Computed values

With SOGGA, we obtain for Ga4AlInN4SbP (Cm, No. 8) (remark: doubtful: the cell and its end members may not have kept one structure) an energy of mixing from Ga4Al2N4SbP and Ga4In2N4SbP in the Cm structure of 35.27 meV/atom.